Task: estimate the GGA-PBEsol result for an NbOI2-type monolayer of TaOI2 (relaxed from a polar start) (remark: not checked against measurements; it has no polar well).
Answer: lattice constant along the M–O chain axis 3.863 Å, cell length along the halogen-bridged axis 7.406 Å, geometric thickness (between the outermost planes of atomic centers) 4.58 Å and metal dimerization d_long − d_short across the halogen bridges 1.276 Å